DFT results

Crystal & Symmetry & System & Method & Remark & Result & measured \\
\hline
SbNO & I212121 & -4.5% uniaxial strain along [001] & HSE06+BSE & - & lowest bright exciton energy 2.322 eV & - \\
AlSiO3 & P-31m & +1% uniaxial strain along [1-100] & HSE06+BSE & - & lowest bright exciton energy 5.740 eV; real part of the complex refractive index at 589 nm with excitonic effects 1.850 & - \\
Mo2PbSrO8 & I-4 & +0.8% uniaxial strain along [001] & HSE06+BSE & - & lowest bright exciton energy 3.706 eV; real part of the complex refractive index at 589 nm with excitonic effects 2.264 & - \\
niobium pentoxide (Nb2O5) & C2/m & - & HSE06+BSE & - & lowest bright exciton energy 3.604 eV; real part of the complex refractive index at 589 nm with excitonic effects 2.207 & Nb2O5 (B, C2/c): refractive index 2.64 (at 632.8 nm) \\
WY6O12 & R-3 & - & HSE06+BSE & doubtful: the result may have an error that comes from the set-up or the analysis & lowest bright exciton energy 4.011 eV & - \\
O2BrF & Cc & - & HSE06+BSE & doubtful: the result may have an error that comes from the set-up or the analysis & lowest bright exciton energy 3.068 eV & - \\
boron nitride (BN) & Fmm2 & +3% shear strain between [100] and [010] & HSE06+BSE & - & lowest bright exciton energy 5.051 eV; real part of the complex refractive index at 589 nm with excitonic effects 2.203 & unstrained BN (phase not stated): refractive index 2.117 (at 589 nm, 4-coordinate polymorph) \\